Calculated properties

According to r²SCAN+rVV10, Y$_4$ZrSb$_5$ (I4/m, No. 87) has a formation energy of -1.26 eV/atom.

At the r²SCAN+U level, YCrF$_5$ (P2$_1$/c, No. 14) shows an electron mass (along a) of 2.8 m_e and an electron mass (along b) of 3.1 m_e.

At the r2SCAN meta-GGA level, CaCoRuB$_2$ (I$\bar{4}$m2, No. 119) shows a mean interband ε2 from 800 to 2500 nm of 8.9.

According to r2SCAN meta-GGA, ordered YPd$_2$In$_{0.5}$Al$_{0.5}$ (P$\bar{3}$m1, No. 164) has an electrons per atom (filled shells, In 5p) of 2.2, a band centre from the Fermi level (filled shells, In 5p) of -2.88 eV, an electrons per atom (filled shells, Al 3p) of 2.1 and a band centre from the Fermi level (filled shells, Al 3p) of -2.83 eV.

At the r²SCAN+rVV10 level, Fr$_3$TlCl$_4$ (P2/c, No. 13) shows a formation energy of -1.95 eV/atom.

According to r²SCAN+U, SrNi2(PO4)2 (R-3) has a Neel temperature of 13 K, a mean field temperature of 23 K, a Curie Weiss temperature of -22 K, a magnon bandwidth of 6.0 meV and a fastest magnon speed of 3.4 km/s.

According to r²SCAN+rVV10, NaNpI$_4$ (C2/m, No. 12) has a hole mass (along b) of 1.3 m_e, a hole mass (at 13° from the normal to the ab plane) of 2.3 m_e and a hole mass (at 13° from a) of 7.4 m_e.

According to r2SCAN meta-GGA, ordered Mg$_{1.5}$Zn$_{0.5}$Sn (Ibam, No. 72) has an elastic constant (C11) of 77.9 GPa, an elastic constant (C12) of 38.2 GPa, an elastic constant (C13) of 48.0 GPa, an elastic constant (C22) of 87.8 GPa, an elastic constant (C23) of 28.4 GPa and an elastic constant (C33) of 53.9 GPa.

At the r²SCAN shifted to the HSE06 gap level, Li2ReF6 (P42/mnm) shows an onset of direct absorption at 1 per μm of 4.31 eV, a calculated onset above band gap of 0.28 eV, an onset of direct absorption at 10 per μm of 8.10 eV, a direct absorption at 589 nm of 0.00 per μm and an efficiency of an ideal solar cell 0.5 μm thick by direct absorption of 0.0 %.

According to r2SCAN meta-GGA, La2IrGe3 (P6/mmm) has a volume of 23.0 Å³/atom.

According to r²SCAN+U, TlNiCl$_3$ (P6$_3$/mmc, No. 194) has a field gradient Vzz (Cl) of -7.30 ×10²¹ V/m², a field gradient's asymmetry (Cl) of 0.45, a quadrupole coupling size (Cl) of 14.4 MHz and a highest NQR line (Cl) of 7.45 MHz.

At the r2SCAN meta-GGA level, Li3Sc3USe8 (R-3m, No. 166) shows an electron mass (in the ab plane) of 1.8 m_e.

According to r²SCAN+rVV10, C$_7$H$_5$N$_5$O$_3$ (Pnma, No. 62) has a hole mass (along c) of 5.4 m_e, a hole mass (along b) of 6.9 m_e and a hole mass (along a) of 15 m_e.

At the r2SCAN meta-GGA level, Ti2CrFeIr2Al2 (P-4m2) shows a sizes of spin moments (with spin-orbit coupling, Cr) of 2.82 μB and a sizes of spin moments (with spin-orbit coupling, Fe) of 1.75 μB.

At the r2SCAN meta-GGA level, Hf$_2$TiNi$_2$Pd$_2$P$_4$ (Pm, No. 6) shows a permittivity at 633 nm (ε1) of 5.4 and a permittivity at 633 nm (ε2) of 24.

At the r2SCAN meta-GGA level, Sc$_4$As$_3$Te (P6$_3$/mmc, No. 194) shows a states at the Fermi level per eV per atom of its element (Sc 3d) of 0.41, a states at the Fermi level per eV per atom of its element (As 4s) of 0.001, a states at the Fermi level per eV per atom of its element (As 4p) of 0.035, a states at the Fermi level per eV per atom of its element (Te 5s) of 0.002 and a states at the Fermi level per eV per atom of its element (Te 5p) of 0.026.

At the r²SCAN+rVV10 level, SrBi2Cu2O4Te2 (I4/mmm) shows an interband ε2 (3 eV) of 2.3 and an interband ε2 (5 eV) of 9.0.

According to r2SCAN meta-GGA, NdCuS2 (P21/c) has an electrons per atom (filled shells, Nd 5d) of 1.9, an electrons per atom (filled shells, Cu 3d) of 9.7, a band centre from the valence band top (filled shells, Cu 3d) of -2.04 eV, an electrons per atom (filled shells, S 3p) of 4.8 and a band centre from the valence band top (filled shells, S 3p) of -3.23 eV.

According to r²SCAN+U+rVV10, V$_3$SBr$_4$Cl$_3$ (Cm, No. 8) has a hole density of states mass of 5.8 m_e, an effective density of valence states at 300 K of 3.5e+20 per cm³ and a distance to the next valence band of its spin of 0.01 eV.

According to r2SCAN meta-GGA, Cs$_2$ReOCl$_5$ (I4mm, No. 107) has a r2SCAN gap without the coupling of 0.91 eV.

According to r2SCAN meta-GGA, La$_3$PdN (Pnma, No. 62) has a width of hyperbolic range of 0.00 eV and a mean interband ε2 from 800 to 2500 nm of 31.

According to r2SCAN meta-GGA, Sc$_4$CSeS$_2$ (P2/m, No. 10) has a mean interband ε2 from 800 to 2500 nm of 11.

At the r2SCAN meta-GGA level, Sr(AsF$_6$)(BF$_4$) (Pnma, No. 62) shows an electrons per atom (filled shells, F 2p) of 5.6 and a band centre from the valence band top (filled shells, F 2p) of -1.97 eV.

At the r2SCAN meta-GGA level, Sr$_2$Pd$_3$CuZn$_4$ (P$\bar{4}$m2, No. 115) shows a formation energy of -0.47 eV/atom.

According to r2SCAN meta-GGA, Cu$_2$Cr$_3$TaS$_8$ (Pm, No. 6) has a states at the Fermi level of 0.17 per eV per atom.

At the r2SCAN meta-GGA level, Hf$_2$ZrAgN (P4/mmm, No. 123) shows a states at the Fermi level of 0.43 per eV per atom.

At the r2SCAN meta-GGA level, HfZrPt (Fmmm) shows a unscreened plasma energy of free electrons of 2.93 eV, a least unscreened plasma energy over polarisations of 2.78 eV, a lowest plasmon of 15.68 eV, a plasmonic quality −ε1/ε2 at 633 nm of 0.17, a sunlight absorbed by an opaque piece of 39 % and a daylight through a 10 nm film of 24 %.

At the r2SCAN meta-GGA level, Cs2K2NaReO6 (C2/m) shows a mean Bader basin volume (Cs) of 31.4 Å³, a mean Bader basin volume (K) of 18.4 Å³, a mean Bader basin volume (Na) of 10.3 Å³, a mean Bader basin volume (Re) of 8.8 Å³ and a mean Bader basin volume (O) of 15.9 Å³.

According to r2SCAN meta-GGA, PdPtP (Pnma) has a nearest neighbours (Pt–P) of 2.33 Å and a nearest neighbours (Pd–P) of 2.35 Å.

At the r2SCAN meta-GGA level, Co$_2$PdP (Cmcm, No. 63) shows a reflectance (450 nm) of 49 %, a reflectance (550 nm) of 55 %, a reflectance (633 nm) of 57 % and a reflectance (650 nm) of 57 %.

According to r²SCAN+rVV10, Cs$_3$LiHg$_2$Cl$_9$ (P$\bar{3}$m1, No. 164) has a nearest neighbours (Li–Cl) of 2.54 Å, a nearest neighbours (Hg–Cl) of 2.56 Å and a nearest neighbours (Cs–Cl) of 3.63 Å.

At the r2SCAN meta-GGA level, Mg$_3$CuAg$_2$In$_3$ (P$\bar{6}$2m, No. 189) shows a plasma frequency of 6.09 eV, a rms Fermi velocity of 9.44 ×10⁵ m/s, a resistivity times mean free path of 13.6 ×10⁻¹⁶ Ω m², a lowest plasma frequency of 5.78 eV, a highest plasma frequency of 6.66 eV and a resistivity times mean free path along best axis of 11.6 ×10⁻¹⁶ Ω m².